Computed values

According to TASK, interstitial H near the interface of HfO2/SiO2 on Si(110) (3.4 Å into Si from interface 1, upper Si(110)/SiO2 interface, 2 Si bonds at q = +1, 1 Si bonds at q = -1) (remark: one site in one model; a metastable level in HSE06; its depth differs with its charge; the same calculation in HSE06 missed its lab check) has an E(0/-1) − EV, with EV of Si of 0.73 eV.

According to HISS, a complex of hydrogen with silicon-site sulfur close to where SiO2 meets (001)-oriented Si (in the silicon, 4.0 Å away from interface 1) (remark: one site in one model; one charge is only metastable; the same calculation in HSE06 missed its lab check) has an E(0/-1) − EV, with EV of Si of 1.51 eV.